Q: What does r²SCAN+rVV10 give for rhombohedral Cr1 I1 Te1 [#160]?
A: The maximum magnetic moment on an individual atom is 3.20 μB, the saturation magnetization is 0.00 T and the min(E_non-FM) − E_FM is -1 meV per magnetic atom.

Q: What does r2SCAN give for monoclinic O5 Sc2 Zr1 [#14]?
A: The atomic volume is 13.5 A^3/atom.